DFT results

r²SCAN run on Sr₂CaRh₂ (space group Immm) finished: elastic constant (C11) = 81.2 GPa, elastic constant (C12) = 37.8 GPa, elastic constant (C13) = 36.3 GPa, elastic constant (C22) = 85.4 GPa, elastic constant (C23) = 16.0 GPa, elastic constant (C33) = 53.8 GPa